With rev-vdW-DF2, we obtain for an ordered monolayer of the phosphonic acid C8H19O3P (R-PO(OH)2 → RPO3H* + H*, R = octyl, H* on a surface anion) on bare hex-La₂O₃(0001) (packing density 3.74 molecules/nm², 2 per supercell) (remark: this kind of calculation missed its lab check; such tilts were far too large; protons moved, so the layer isn't quite the equation's product; includes a rearrangement of the surface) a mean tilt of the tails from the surface normal of 44.5 degrees.